MgCd2ZnO4 [P3m1] by revPBE => m_h* (harmonic average over directions) 0.410 m0